PET-OMAD-S (machine-learned potential) gives Pb2ZrHfO6 (R3m) (-0.8% uniaxial strain parallel to [0001]) an E_strained − E_unstrained of 0.373 meV per atom and a uniaxial stress σ (positive in tension) of -0.942 GPa. LDA gives tetragonal CuMnAs (P4/nmm) (under biaxial strain of +3% in the (001) plane) a magnetic moment of 0.00 μB/atom.